DFT results

Compound  Space group  Theory  Remark  Result
Rb2NaGaBi2  No. 72  HSE06  -  calculated least direct gap 0.71 eV
Ba3BeS4  No. 217  PBE  -  volume 26.2 Å³ per atom
Fe9NbO16  P3m1  r²SCANh  -  volume 10.8 Å³ per atom
Ca3Mn2P2F4  I4/mmm  r2SCAN  -  net moment 0.00 μB per atom
Ba2Ca4Br9Cl3  No. 6  PBE  -  density 3.20 g/cm³; energy above competing phases 23 meV/atom; cohesive energy 3.77 eV/atom
URuB4  No. 55  r2SCAN  -  volume 10.2 Å³ per atom
PbNiO3  No. 161  a study of an altermagnet's splitting in HSE06 (with r²SCAN+U+rVV10's k-mesh correction)  from a coarse k-mesh  mean altermagnetic splitting in HSE06 0.029 eV
Ti6CuAl  No. 187  PBE  -  volume 16.3 Å³ per atom